First-principles data

Crystal, Symmetry, Case, Method, Remark, Result
Al1 Lu1 Si1, Cmcm, "r²SCAN meta-GGA geometry, axes labelled b, c, a from longest to shortest", DFT-r2SCAN, -, Sharvin conductance per unit area through the (001) plane 0.372 ×10¹⁵ S/m²; Sharvin conductance per unit area through the (100) plane 0.528 ×10¹⁵ S/m²; Sharvin conductance per unit area through the (010) plane 0.288 ×10¹⁵ S/m²; Sharvin conductance per unit area through the (110) plane 0.501 ×10¹⁵ S/m²; Sharvin conductance per unit area through the (101) plane 0.472 ×10¹⁵ S/m²; Sharvin conductance per unit area through the (011) plane 0.364 ×10¹⁵ S/m²
a-Ta2O5 with a surface OH coverage of 4.7 per nm², -, "reaction O-H* + Mo(cht)(CO)3 → O-Mo(CO)3(cht·H)* (Mo(cht)(CO)3 = tricarbonyl(cycloheptatriene)molybdenum), 1.27 nm² surface unit cell, gas-phase pressure of 10 Pa", transition-state theory on optB88-vdW//r2SCAN+rVV10, r2SCAN+rVV10 missed its lab check on sticking probabilities; one patch of a glass that a learned potential made; the saddle may be that of another motion; the slab has a lower form; with estimated vibrations, "Arrhenius activation energy of the reaction from the adsorbed state at 250 °C 1.28 eV; log10 of the rate constant from the adsorbed state in s⁻¹ at 250 °C 0.5; log kb (base 10, backward reaction, s⁻¹) at 250 °C 5.4; log₁₀ of the forward reaction rate per surface site (s⁻¹) at 250 °C, back reaction ignored -0.4"
an adlayer of atomic N on Sc/Si-terminated ScSi(010) (axes c < a < b), -, 1.16 nm² cell, optB88-vdW//rev-vdW-DF2, not checked against measurements; the surface itself rearranges; the thin slab's top layer has slid, "ΔEf per adsorbate at 13.8 nm^-2 vs. N2(g), mean -1.53 eV"
clean TiN(100) surface, -, "ordered monolayer of the carboxylic acid C11H5F17O2 (R-COOH → RCOO* + ½ H2, R = 1H,1H,2H,2H-perfluorodecyl), grafting density 3.74 molecules/nm², 2 per simulation cell", optB88-vdW on rev-vdW-DF2 geometries, not checked against measurements, "average reaction energy per adsorbate (uncoated surface and gas as reference, negative = favourable) -3.50 eV"
clean (111) surface of iridium, -, "surface Ir atom (bonded to 9 Ir, and to Cl and Si of the adsorbate; 0.1 Å above the adsorbate-free surface's top heavy atom) beside reacted Si2Cl6 (split into Cl2Si (on Ir), Cl3Si (on Ir) and Cl (on Ir)), surface coverage 0.98 nm⁻²", r2SCAN on r2SCAN+rVV10 geometries, other products may be lower, Q_Bader of Ir (ground state) 0.04 e; atoms-in-molecules (AIM) charge on Ir with the core vacancy present and its charge counted -0.11 e
α-quartz silicon(IV) oxide, -, "As incorporated on the O sublattice, total spin moment of 1 μB in the +2 charge state and 0 μB in the +1 charge state, with a metastable structure in the +2 charge state", HISS, the spin is unsure; one vibration describes it poorly; a lower state was found; such values missed their lab check, "mean number of phonons emitted (Huang–Rhys factor) on relaxing in charge state +2 from the charge +1 geometry 65; accepting-mode phonon energy ħΩ for charge state +2, along the +2/+1 configuration coordinate 20 meV; mean number of phonons emitted (Huang–Rhys factor) on relaxing in charge state +1 from the charge +2 geometry 110; accepting-mode phonon energy ħΩ for charge state +1, along the +2/+1 configuration coordinate 14 meV; emission bandwidth at 0 K for electron capture by a center of charge +2 0.56 eV"
amorphous InGaZnO4 with a low mass density of 5.53 g cm⁻³, -, "O atom (bonded to 3 Ga; 2.89 Å from the defect) at an O vacancy holding one H (charge +1; as H on metal; the missing O was bonded to 3 In and 1 Ga; nearest metals Ga at 1.9 Å, In at 2.5 Å, In at 2.5 Å, In at 2.6 Å and Ga at 3.3 Å)", DFT-r2SCAN, such values missed their lab check; a learned potential made the glass, electric quadrupole coupling constant C_Q of the O-17 nucleus 6.03 MHz; ηQ 0.30
MoSi2, I4/mmm, "C11b structure, in uniaxial strain normal to (001), lateral lattice held", RPBE, past the first instability in r2SCAN, σ_true at 12% tensile strain 31.4 GPa; σ_true at 15% tensile strain 33.4 GPa; σ_true at 18% tensile strain 33.9 GPa; σ_true at 21% tensile strain 32.9 GPa
bixbyite diindium trioxide, -, "complex of interstitial F and interstitial H, charge +1, spin 1/2, about C1 symmetry, nucleus: In with 5 O at 2.10 to 2.21 Å and 1 F at 2.14 Å, 4.38 Å from the atom with the most spin", DFT-HSE06, the defect's images may have set the spin's place; the isotropic part lacks core polarization, isotropic part of the ¹¹⁵In hyperfine interaction -144 MHz; axial hyperfine parameter b for indium-115 (with A∥ = a + 2b) 4.98 MHz
gaseous HNiPr2⁺, -, "doublet, cation of: diisopropylamine", ωB97X-D3(BJ), -, r(C–H) 1.100 Å; C-C bond length (min.) 1.526 Å; max. bond length d(C-C) 1.547 Å; r(C–N) 1.446 Å; r(N–H) 1.022 Å
tantalum(III) nitride (TaN), P-6m2, "interstitial H, 1 bar H2 atmosphere, in the absence of compound formation", r2SCAN+rVV10 on rescaled r2SCAN geometries, not checked against measurements, common logarithm of the equilibrium H-to-host atom ratio in solid solution at 100 °C -17.4; common logarithm of the equilibrium H-to-host atom ratio in solid solution at 400 °C -11.4; common logarithm of the equilibrium H-to-host atom ratio in solid solution at 800 °C -8.7
gas-phase dissociative ionization e⁻ + BMeCl2 → BCl2⁺ + CH3 + 2 e⁻, -, -, ωB97M-V//ωB97X-D3(BJ), not checked against measurements, thermochemical threshold at 0 K 11.82 eV
the gas-phase abstraction Ru(cymene)(tmm) + H → Ru(cyclo[C(CH(CH3)2)CHCHC(CH2)CHCH])(tmm) + H2, -, "cymene: p-cymene, tmm: trimethylenemethane", PW6B95-D3(BJ)//ωB97X-D3(BJ), the same calculation in ωB97M-V missed its lab check on transition metals' reaction enthalpies, ΔrH(298 K) -58.2 kJ mol⁻¹
wurtzite zinc monoxide, -, "N incorporated on the O sublattice, charge state +1, total spin 1, approximate point group C1", r2SCAN on HSE06 geometries, such values missed their lab check; this charge is never the stable one; not corrected for spin contamination, axial ZFS DSS from the spin-spin interaction alone 23505 MHz; unsigned ZFS E value (electron spin dipolar term only) 850 MHz
"Pca2₁ ZrO2 with 6.25% Al on cation sites, compensated by vacancies on 1.56% of O sites", -, "all stresses relaxed to zero, one SQS model Zr30Al2O63, homogeneous (not domain-wall) switching with polar and spacer layers swapped", DFT-PBEsol, the same calculation in r2SCAN+rVV10 missed its lab check; real films switch at far lower fields, "theoretical intrinsic coercivity from the steepest slope of the polarization-reversal path, forward 4.9 MV/cm; ideal coercive field from the steepest point of the switching energy profile, backward 2.5 MV/cm"
ligand-transfer intermediate in the gas-phase reaction HfI4 + Al(CH3)3 → Hf(CH3)I3 + Al(CH3)2I, -, "singlet, with both the reactant and the product bonds", r2SCAN-D4//ωB97X-D3(BJ), not checked against measurements, "H(298 K) − ΣH(free reactants, 298 K) -53.8 kJ mol⁻¹"
amorphous In-Ga-Zn oxide (In:Ga:Zn = 2:1:1), -, "In atom (bonded to 5 O and 1 H; to 5 O without the defect; 2.14 Å from the defect) at interstitial H (charge -1; as H on metal; nearest metals Ga at 1.6 Å, In at 2.1 Å, Ga at 2.9 Å, Ga at 3.3 Å and Ga at 3.7 Å)", DFT-r2SCAN, "such values missed their lab check, which had only other elements; a learned potential made the glass; usually not the lowest form at this charge; includes a lasting rearrangement of the glass", QCC C_Q for In-115 -187 MHz; ηQ 0.77
N on O's site in amorphous In-Ga-Zn oxide (In:Ga:Zn = 1:2:1), -, "at an O site originally bonded to Ga at 1.85 Å, Ga at 1.86 Å, In at 2.22 Å", DFT-r2SCAN, "a learned potential made the glass; not checked against measurements, and a related check on crystals missed; a single hole may be bound too weakly; one site in one model; includes a lasting rearrangement of the glass", (0/+) defect level below the bottom of the conduction band 1.01 eV; (-/0) defect level below the bottom of the conduction band 0.42 eV; (0/+) defect level above the top of the valence band 0.62 eV; (-/0) defect level above the top of the valence band 1.21 eV
isolated neutral Rh–Te diatomic system, -, "lowest-energy state found, with respect to the isolated atoms", scalar-relativistic PBE0, not checked against measurements, pair interaction energy at an interatomic distance of 1.4 Å 43.61 eV; pair interaction energy at an interatomic distance of 1.5 Å 26.88 eV; pair interaction energy at an interatomic distance of 1.6 Å 15.88 eV; pair interaction energy at an interatomic distance of 1.8 Å 4.192 eV; pair interaction energy at an interatomic distance of 2 Å -0.635 eV; pair interaction energy at an interatomic distance of 2.2 Å -2.387 eV
hydroxylated monoclinic HfO2 (-111) facet with 2.3 terminal OH and 2.3 μ-OH groups per nm², -, "Cl atom (bonded to B; accepting an H bond from O) of intact adsorbed BCl3, surface coverage 0.76 nm⁻²", r2SCAN+rVV10, a bond of the surface opens, interatomic distance between bonded Cl and B atoms 1.83 Å; r(H···A) as hydrogen-bond acceptor from O–H 2.59 Å; height relative to the topmost heavy atom of the surface before adsorption 2.0 Å
bare W(110), -, "reaction [C6H5N]H* + HfCp2Cl2 → [C6H5N]Hf(C5H5)2Cl* + HCl (HfCp2Cl2 = dichlorobis(cyclopentadienyl)hafnium) at a full inhibitor layer of aniline (bound by aniline → C6H6N* + ½ H2; 2.0 per nm²), 1.48 nm² cell", optB88-vdW//r2SCAN+rVV10, not checked against measurements, "final-state energy with products adsorbed, relative to reactants at infinite separation -0.27 eV; ΔEr for non-interacting reactants going to non-interacting products 0.06 eV"
hcp-Ru STGB (10-13)[1-210] with Co solute, -, one segregated atom for every 0.67 nm² of boundary, DFT-PBEsol, the same calculation in r2SCAN missed its lab check, "E_seg at the most favorable segregation site, relative to a substitutional site in bulk Ru (negative if bound) -0.27 eV"
"H/Si(100)-(2×1) (1 ML, one H per dimer atom)", -, "Sn atom (in Cl3Sn; bonded to 3 Cl, and to Si of the surface) of reacted SnCl4 (split into Cl3Sn (on Si) and Cl (on Si)), surface coverage 0.85 nm⁻²", r2SCAN ΔSCF on r2SCAN+rVV10 geometries, not checked against measurements; other products may be lower, Sn 3d5/2 chemical shift referenced to the tin atom bonded to 4 Cl in the free SnCl4 molecule -3.39 eV; ΔBE_initial(Sn 3d5/2) vs. Sn bonded to 4 Cl in SnCl4(g) -1.46 eV; Sn 3d5/2 final-state shift (screening part only) vs. Sn bonded to 4 Cl in SnCl4(g) -1.93 eV
clean monoclinic WO3(001), -, "ordered monolayer of the phosphonic acid C11H25O3P (R-PO(OH)2 → RPO3H* + H*, R = undecyl, H* on a surface anion), grafting density 1.84 molecules/nm², 1 per simulation cell", r2SCAN+rVV10 on rev-vdW-DF2 geometries, "this kind of calculation missed its lab check; such changes were mostly too negative; protons moved, so the layer isn't quite the equation's product", "ΔΦ (vacuum level shift, no band bending) -1.25 eV"
amorphous indium gallium oxide with an atomic In:Ga ratio of 2:1, -, "In atom (bonded to 6 O; 2.84 Å from the defect) at interstitial H (charge -1; as H on metal; nearest metals In at 1.9 Å, In at 1.9 Å, In at 2.8 Å, In at 3.0 Å and In at 3.3 Å)", LAK on r2SCAN geometries, "such values missed their lab check, which had only other elements; a learned potential made the glass; usually not the lowest form at this charge; includes a lasting rearrangement of the glass", QCC C_Q for In-115 -273 MHz
gas-phase dissociative electron attachment e⁻ + GeHEt → GeH + C2H5⁻, -, -, ωB97M-V//ωB97X-D3(BJ), not checked against measurements, thermochemical threshold at 0 K 2.76 eV
the aqueous oxidation of the Ga-As bond of GaCl2(H2O)-AsH2 (a cluster model of GaAs) by H2O2, -, "3 further explicit waters, etchant at 1 mol/L, multistep oxidation", PBE0-D3(BJ)/SMD//B3LYP-D4, "this method missed its lab check; the change with temperature is unreliable; B3LYP-D4 and ωB97M-V disagree, so the saddle may be misplaced; the metal has fewer neighbors than in many solids, so may react far more easily than its film; the metal may hold too few waters; ωB97M-V's barriers on metals are below measured ones", common logarithm of the transition-state theory (TST) rate per bond per second in 1 molar etchant at 80 °C 0.0
short-circuited VN(111)/Al0.67Sc0.33N(0001)/VN(111) capacitor with a wurtzite film and N-terminated electrodes, -, "8-cation-layer film, minority cations ordered in zigzag chains, NaCl-type VN electrodes strained to the film's lattice, monodomain, sharp interfaces", RPBE on r2SCAN+rVV10 geometries, the same calculation in r2SCAN+rVV10 missed its lab check; an electrode reconstructed; sensitive to spin; includes any change in the interface's bonding, change in electron Schottky barrier height on polarization reversal (P away from minus toward the electrode) 0.06 eV
bare Mo(110), -, "reaction Hf(NMe2)4 → C8H23HfN4* + H* (by C-H scission; Hf(NMe2)4 = tetrakis(dimethylamido)hafnium) at a full inhibitor layer of butanal (bound by butanal → C4H7O* + ½ H2; 5.9 per nm²), less one molecule per cell,, 1.54 nm² cell", optB88-vdW//r2SCAN+rVV10, not checked against measurements, "ETS relative to the separated reactants 1.28 eV; ΔE‡ (from the adsorbed state) 2.22 eV; increase in TS energy caused by the inhibitor, relative to the uninhibited surface, each at its best site 4.06 eV"
Al1 As4 In3, P-43m, "interstitial P, atomically ordered alloy", r2SCAN+rVV10, -, phosphorus Bader net charge at a total defect charge of +1 -0.46 e; phosphorus Bader net charge at a total defect charge of 0 -0.98 e
reaction RhOF2⁺(g) → RhF2⁺(g) + O(g), -, -, ωB97M-V//ωB97X-D3(BJ), "not checked against measurements; unsure, as CCSD(T) disagrees; a ground state's spin is unsure", fragmentation energy at 0 K 2.09 eV
gas-phase dissociation PhEt⁺ → C8H9 (SMILES C[CH]c1ccccc1) + H⁺, -, parent molecule: ethylbenzene, ωB97M-V//ωB97X-D3(BJ), not checked against measurements, fragmentation energy at 0 K 8.59 eV